Calculations on the etch step (*O)SiF3 + HF(g) + MeOH(g) → *OH + CH3OH(g) + SiF4(g) (HF breaking the last Si-O back bond, with MeOH as the proton's relay; once the site has reacted with 1 HF) on α-quartz SiO2(0001) with a silanol number of 9.7 OH/nm² (all geminal) (1.44 nm² surface cell) with transition-state theory on RPBE//r2SCAN+rVV10 (remark: r2SCAN+rVV10 missed its lab check on barriers) yield a base-10 logarithm of the first-order rate constant in s⁻¹ for reaction of the adsorbed reactant at 25 °C of -24.7, a base-10 logarithm of the first-order rate constant in s⁻¹ for reaction of the adsorbed reactant at 250 °C of -9.9 and a base-10 logarithm of the first-order rate constant in s⁻¹ for reaction of the adsorbed reactant at 600 °C of -2.1.